First-principles data

## the product complex of the gas-phase ligand exchange In(C2H5)F2 + Zn(C2H5)2 → In(C2H5)2F + Zn(C2H5)F, singlet
ωB97X-D3(BJ) results
indium–fluorine distance for the bond that the reaction cleaves: 2.17 Å
In–F Mayer BO (bond cleaved in the reaction): 0.30
zinc–carbon distance for the bond that the reaction cleaves: 4.22 Å
Zn–C Mayer BO (bond cleaved in the reaction): 0.00
r(In–C) for the bond made in the reaction: 2.13 Å
In–C Mayer BO (bond made in the reaction): 1.02

## transition state of the gas-phase ligand metathesis of InF3 with SiCl4 yielding InClF2 and SiCl3F, singlet path
ωB97X-D3(BJ) results
In···F separation in the bond undergoing cleavage: 2.00 Å
Mayer bond order of the scissile indium–fluorine bond: 0.58
Si···Cl separation in the bond undergoing cleavage: 2.15 Å
Mayer bond order of the scissile silicon–chlorine bond: 0.91
incipient In–Cl bond distance: 2.54 Å
MBO(In···Cl) for the bond being formed: 0.40